First-principles data

Cu2CoSnSe4 [Fmm2], at 1.5 GPa by DFT (PBEsol) -> first-shell Sn bond distance (max.) 2.620 angstrom, ΔV/V -2.068 %
SnGeO4 [No. 31], +1% strain applied along the [100] axis by DFT (PBE) -> first-shell Sn bond distance (max.) 2.097 angstrom, mean transverse strain ε_trans -0.346 %